formula	case	functional	remark	log10 of the uptake rate ratio of W(110) to Si3N4 at 150 °C	log10 of the uptake rate ratio of W(110) to Si3N4 at 250 °C	log10 of the uptake rate ratio of W(110) to Si3N4 at 350 °C
pristine W(110) compared with an amorphous Si3N4 surface carrying 4.3 NH2 and 4.3 NH groups per nm²	initial uptake of methoxo(methyl)bis(methylcyclopentadienyl)hafnium after the inhibitor butanal (100 Pa; a full layer wherever it stays), precursor at 10 Pa	transition-state theory on rev-vdW-DF2//r2SCAN+rVV10 (no better than guessing on published processes)	this method missed its lab check on sticking probabilities; first steps on ideal surfaces, not a film's selectivity; one patch of a glass that a learned potential made; the slab has a lower form; this approach missed its lab check on selectivity; uptake on W(110) may be too high	-12.0	-9.6	-7.9